Crystal & Symmetry & System & observed & Theory & Remark & Magnetic moment per atom [μ_B/atom] \\
\hline
trigonal Li$_{6}$Mn$_{2}$GeF$_{18}$ & #150 & - & - & PBE+U & - & 0.22 \\
PbV2O4 & Cmmm & - & - & PBE+U & - & 0.57 \\
hexagonal CoFe & #187 & -0.5% (0001) biaxial strain & unstrained CoFe (Pm-3m): saturation moment per atom = 2.4 μB (nearly complete atomic order) & PBE & - & 2.05 \\
orthorhombic MnFe$_{2}$Co$_{4}$Ni$_{5}$ & #47 & under 4 GPa pressure & - & r2SCAN+rVV10 & - & 1.61 \\
rhombohedral SbFeO$_{3}$ & #161 & -0.5% (0001) biaxial strain & - & LDA+U & - & 0.00 \\
rhombohedral K$_{3}$NaCrCl$_{6}$ & #166 & under 8 GPa pressure & - & HSE06 & - & 0.36 \\
orthorhombic Mn$_{2}$NiHgAl$_{4}$ & #47 & - & - & LDA & - & 0.58 \\
MgNi2F8 & I422 & - & - & r2SCAN & - & 0.18 \\
rhombohedral La$_{2}$FeAlO$_{6}$ & #148 & -3% (0001) biaxial strain & - & vdW-DF-cx & - & 0.10 \\
trigonal Co$_{3}$Ni$_{2}$Cu & #164 & - & - & PBE & - & 1.03 \\
hexagonal NiCu & #187 & - & - & revPBE & - & 0.09 \\
cubic SrVO3 & Pm-3m & -1.2% biaxial strain in the (110) plane & - & PBEsol & - & 0.00 \\
monoclinic Co$_{2}$Ag$_{3}$Al & #10 & fixed Co$_{2}$Ag$_{3}$Cu cell & - & PBEsol & - & 0.46 \\
tetragonal SrCaRu$_{2}$O$_{6}$ & #121 & -1.5% (100) biaxial strain & - & PBE & - & 0.36 \\
rhombohedral CoZnTe$_{2}$ & #160 & - & - & PBEsol & - & 0.38 \\
CdCl2-type CoCl$_{2}$ & - & -2.25% (0001) biaxial strain & - & rev-vdW-DF2 & - & 1.00 \\
monoclinic Na$_{2}$MnO$_{3}$ & #12 & - & - & rSCAN & not the ground state & 0.50 \\
CrAuS2 & P-3m1, trigonal & - & - & PBE & - & 0.75 \\
orthorhombic Fe$_{2}$Pt$_{3}$Ni$_{3}$ & #25 & +2.4% (001) biaxial strain, out-of-plane dimension fixed & - & PBEsol & - & 1.22 \\
NiWO4 & Cmmm & spins alternating (010) planes & - & rev-vdW-DF2 & - & 0.00 \\
double perovskite Ba$_{2}$CaOsO$_{6}$ & - & - & - & PBE & not the ground state & 0.18 \\
monoclinic La$_{3}$Pd$_{5}$Ni$_{2}$As$_{4}$ & #12 & - & - & PBE & - & 0.00 \\
orthorhombic LiGeVO$_{4}$ & #63 & - & - & PBE+U & - & 0.00 \\
cubic ThFe$_{2}$ & #227 & under 6 GPa pressure & - & PBEsol & - & 0.86 \\